## Y6Tl2SiC (Fm-3m, No. 225)
PET-MAD-S 1.6 (machine-learned potential) results
polycrystalline shear modulus in the Voigt-Reuss-Hill approximation: 43.48 GPa
Young's modulus (Voigt–Reuss–Hill average): 107.9 GPa
highest Γ-point phonon frequency of the simulation cell: 472.9 cm^-1
Poisson's ratio ν_H in the Hill approximation: 0.240
polycrystalline longitudinal sound velocity: 4.575 km/s
transverse elastic wave velocity in the polycrystal: 2.675 km/s

## Ca4SeO3 (Pm-3m, No. 221)
MACE-MPA-0 (machine-learned potential) results
polycrystalline shear modulus in the Voigt-Reuss-Hill approximation: 55.02 GPa
Young's modulus (Voigt–Reuss–Hill average): 136.0 GPa
highest Γ-point phonon frequency of the simulation cell: 380.2 cm^-1
Poisson's ratio ν_H in the Hill approximation: 0.236
polycrystalline longitudinal sound velocity: 6.914 km/s
transverse elastic wave velocity in the polycrystal: 4.065 km/s

## ordered Zn0.5Cd0.25Hg0.25S (P-42m, No. 111)
MACE-MPA-0 (machine-learned potential) results
polycrystalline shear modulus in the Voigt-Reuss-Hill approximation: 22.82 GPa
Young's modulus (Voigt–Reuss–Hill average): 60.61 GPa
highest Γ-point phonon frequency of the simulation cell: 284.8 cm^-1
energy relative to the composition-weighted average of CdHg3S4 and Zn3CdS4 in their P-43m forms: 7.061 meV atom⁻¹
Poisson's ratio ν_H in the Hill approximation: 0.328
polycrystalline longitudinal sound velocity: 4.175 km/s

## TaNb3N4O4 (Cm)
MACE-MPA-0+D3(BJ) (machine-learned potential) results
polycrystalline shear modulus in the Voigt-Reuss-Hill approximation: 54.21 GPa
Young's modulus (Voigt–Reuss–Hill average): 148.8 GPa
highest Γ-point phonon frequency of the simulation cell: 896.2 cm^-1
energy relative to the composition-weighted average of TaNO and NbNO in their C2/m forms: -2.705 meV atom⁻¹
Poisson's ratio ν_H in the Hill approximation: 0.373
polycrystalline longitudinal sound velocity: 6.795 km/s

## In3PAsSb (Imm2)
PBE results
remark: doubtful
polycrystalline shear modulus in the Voigt-Reuss-Hill approximation: 23.01 GPa
Young's modulus (Voigt–Reuss–Hill average): 59.29 GPa
Poisson's ratio ν_H in the Hill approximation: 0.288
estimated Vickers hardness (empirical correlation): 3.474 GPa
polycrystalline longitudinal sound velocity: 3.873 km/s
transverse elastic wave velocity in the polycrystal: 2.112 km/s

## Sb3AlGa2P2As4 (Cm, No. 8)
MACE-MPA-0 (machine-learned potential) results
polycrystalline shear modulus in the Voigt-Reuss-Hill approximation: 21.02 GPa
Young's modulus (Voigt–Reuss–Hill average): 55.40 GPa
highest Γ-point phonon frequency of the simulation cell: 347.3 cm^-1
energy relative to the composition-weighted average of Sb3Ga3P2As4 and Sb3Al3P2As4 in their Cm forms: -0.264 meV atom⁻¹
Poisson's ratio ν_H in the Hill approximation: 0.317
polycrystalline longitudinal sound velocity: 3.962 km/s

## Sn4Si3Ge5 (Cm, No. 8)
PET-MAD-S 1.6 (machine-learned potential) results
polycrystalline shear modulus in the Voigt-Reuss-Hill approximation: 31.53 GPa
Young's modulus (Voigt–Reuss–Hill average): 80.07 GPa
highest Γ-point phonon frequency of the simulation cell: 377.7 cm^-1
energy relative to the composition-weighted average of SnSi2 and SnGe2 in their Cm forms: 1.301 meV atom⁻¹
Poisson's ratio ν_H in the Hill approximation: 0.270
estimated Vickers hardness (empirical correlation): 4.761 GPa

## ordered In0.8Al0.2As (R3m, No. 160)
PET-OMAD-S+D3(BJ) (machine-learned potential) results
polycrystalline shear modulus in the Voigt-Reuss-Hill approximation: 26.59 GPa
Young's modulus (Voigt–Reuss–Hill average): 69.74 GPa
elastic constant C11: 102.5 GPa
elastic constant C12: 42.96 GPa
elastic constant C13: 37.79 GPa
elastic constant C33: 112.1 GPa

## In2Al6As5N3 (Pm, No. 6)
PET-MAD-S 1.6 (machine-learned potential) results
polycrystalline shear modulus in the Voigt-Reuss-Hill approximation: 49.04 GPa
Young's modulus (Voigt–Reuss–Hill average): 125.1 GPa
highest Γ-point phonon frequency of the simulation cell: 694.9 cm^-1
Poisson's ratio ν_H in the Hill approximation: 0.275
estimated Vickers hardness (empirical correlation): 7.405 GPa
polycrystalline longitudinal sound velocity: 5.876 km/s

## ordered Hf0.6Zr0.4N (R-3m, No. 166)
MACE-MPA-0 (machine-learned potential) results
polycrystalline shear modulus in the Voigt-Reuss-Hill approximation: 130.5 GPa
Young's modulus (Voigt–Reuss–Hill average): 335.9 GPa
elastic constant C11: 434.8 GPa
elastic constant C12: 171.9 GPa
elastic constant C13: 191.4 GPa
elastic constant C33: 392.7 GPa

## ordered Ta0.5Nb0.5Ru (P2/m, No. 10)
PET-OMat-S (machine-learned potential) results
polycrystalline shear modulus in the Voigt-Reuss-Hill approximation: 80.72 GPa
Young's modulus (Voigt–Reuss–Hill average): 217.0 GPa
Poisson's ratio ν_H in the Hill approximation: 0.344
polycrystalline longitudinal sound velocity: 5.258 km/s
transverse elastic wave velocity in the polycrystal: 2.564 km/s
θ_D from elastic constants: 339.7 K

## ordered Sn0.5Si0.25Ge0.25O2 (Pmmm, No. 47)
BLYP results
remark: doubtful
polycrystalline shear modulus in the Voigt-Reuss-Hill approximation: 76.30 GPa
Young's modulus (Voigt–Reuss–Hill average): 197.0 GPa
Poisson's ratio ν_H in the Hill approximation: 0.291
polycrystalline longitudinal sound velocity: 6.802 km/s
transverse elastic wave velocity in the polycrystal: 3.694 km/s
θ_D from elastic constants: 543.1 K

## ordered ZnS0.6Se0.2Te0.2 (Imm2, No. 44)
Stillinger-Weber (force field) results
polycrystalline shear modulus in the Voigt-Reuss-Hill approximation: 31.49 GPa
Young's modulus (Voigt–Reuss–Hill average): 84.53 GPa

## Hf4Tl2Sn (Cmmm, No. 65)
PET-OMat-S (machine-learned potential) results
polycrystalline shear modulus in the Voigt-Reuss-Hill approximation: 57.57 GPa
Young's modulus (Voigt–Reuss–Hill average): 145.4 GPa
highest Γ-point phonon frequency of the simulation cell: 224.8 cm^-1
energy relative to the composition-weighted average of Hf4Tl3 and Hf4Sn3 in their P6/mmm forms: -9.883 meV atom⁻¹

## ordered HgS0.5Se0.5 (P63mc, No. 186)
PET-MAD-S 1.6 (machine-learned potential) results
polycrystalline shear modulus in the Voigt-Reuss-Hill approximation: 13.45 GPa
Young's modulus (Voigt–Reuss–Hill average): 37.02 GPa
elastic constant C11: 67.71 GPa
elastic constant C12: 43.26 GPa
elastic constant C13: 36.22 GPa
elastic constant C33: 80.96 GPa

## ordered Ba0.5Sr0.5Hf0.5Ti0.5O3 (Pmm2, No. 25)
PBE results
polycrystalline shear modulus in the Voigt-Reuss-Hill approximation: 82.15 GPa
Young's modulus (Voigt–Reuss–Hill average): 204.8 GPa
highest Γ-point phonon frequency of the simulation cell: 758.7 cm^-1
Poisson's ratio ν_H in the Hill approximation: 0.246
polycrystalline longitudinal sound velocity: 6.077 km/s
transverse elastic wave velocity in the polycrystal: 3.526 km/s